zinc-blende gallium arsenide, silver incorporated on the gallium sublattice (Ag_Ga), charge -1, spin 1/2, about C1 symmetry, nucleus: As with 3 Ga at 2.40 to 2.44 Å and 1 Ag at 2.51 Å, 4.06 Å from the atom with the most spin by PBEsol on HSE06 geometries (remark: sensitive to the k-mesh; the isotropic part lacks core polarization; in a test radical the isotropic part was over 25% off the all-electron value) -> isotropic ⁷⁵As hyperfine coupling a 35.3 MHz, axial ⁷⁵As hyperfine coupling b (A∥ = a + 2b) 27.1 MHz